Computed values

According to DFT (r2SCAN), RbPtPb2 (Cmcm, #63) has a mean Bader basin volume (Rb) of 28.1 Å³, a mean Bader basin volume (Pt) of 28.4 Å³ and a mean Bader basin volume (Pb) of 32.6 Å³.

According to r2SCAN+rVV10, ordered Mg0.5Hg0.5Se (C2/m, #12) has a nearest neighbours (Hg–Se) of 2.47 Å and a nearest neighbours (Mg–Se) of 2.70 Å.

At the r2SCAN+rVV10 level, Fr3H2Br (P-3m1, #164) shows a hole mass (in the ab plane) of 1.2 m_e and a hole mass (along c) of 3.6 m_e.

According to DFT (r2SCAN), DyNi2B2 (C2/c, #15) has a permittivity at 633 nm (ε1) of -0.48 and a permittivity at 633 nm (ε2) of 15.

According to DFT (r2SCAN), Ba11Bi9O30 (P-1, #2) has a formation energy of -2.04 eV per atom.

According to DFT (r2SCAN), VCrNiPt (Pmmm, #47) has a volume of 13.0 Å³ per atom.

According to DFT (r2SCAN), V2Mn3Ga3 (Immm, #71) has a mean interband ε2 from 800 to 2500 nm of 29.

At the r2SCAN+U+rVV10 level, Co2SbBr8 (C2/m, #12) shows a volume of 30.6 Å³ per atom.

According to r2SCAN shifted to the HSE06 gap, UON (Pnma, #62) has a refractive index at 589 nm (along a) of 3.48, a refractive index at 589 nm (along b) of 3.38 and a refractive index at 589 nm (along c) of 3.64.

According to DFT (r2SCAN), NaLuGeO4 (Pnma) has an energy above hull of 0.0 meV/atom, a cohesive energy of 5.62 eV/atom and a density of 5.96 g/cm³.

According to DFT (r2SCAN), CdGaIO6 (P-31c, #163) has a mean Bader basin volume (Cd) of 14.5 Å³, a mean Bader basin volume (Ga) of 7.0 Å³, a mean Bader basin volume (I) of 8.4 Å³ and a mean Bader basin volume (O) of 13.2 Å³.

At the DFT (r2SCAN) level, TiNbPd (P-3m1, #164) shows a permittivity at 633 nm (ε1) of -9.9 and a permittivity at 633 nm (ε2) of 34.

According to r2SCAN+rVV10, Pb6Sb2AsI3 (C2/m, #12) has a band centre from the Fermi level (filled shells, I 5p) of -3.64 eV.

At the DFT (r2SCAN) level, Sc6Cu5Au (Cmmm, #65) shows an interband ε2 (0.5 eV) of 86, an interband ε2 (0.75 eV) of 33, an interband ε2 (1 eV) of 13, an interband ε2 (1.25 eV) of 8.0, an interband ε2 (1.5 eV) of 6.9 and an interband ε2 (2 eV) of 6.6.

At the r2SCAN+rVV10 level, CsKCuAs (P2_1/m, #11) shows a field gradient Vzz (As) of 1.54 ×10²¹ V/m², a field gradient's asymmetry (As) of 0.64, a quadrupole coupling size (As) of 11.6 MHz and a highest NQR line (As) of 6.19 MHz.

At the DFT (r2SCAN) level, La3CuIn3Ge2 (P-62m, #189) shows a mean Bader basin volume (La) of 23.8 Å³, a mean Bader basin volume (Cu) of 18.4 Å³, a mean Bader basin volume (In) of 25.6 Å³ and a mean Bader basin volume (Ge) of 28.4 Å³.